Computed values

r2SCAN meta-GGA run on SmCOB in Cm finished: Raman shift of the strongest line = 937 cm-1, Raman peak area percent (strongest line) = 13, Raman efficiency dS/dΩ of the most intense line = 11 ×10⁻⁹ per cm per sr, summed Raman efficiency ΣS_i (all peaks) = 84 ×10⁻⁹ per cm per sr, average high-frequency dielectric constant ε∞ = 3.04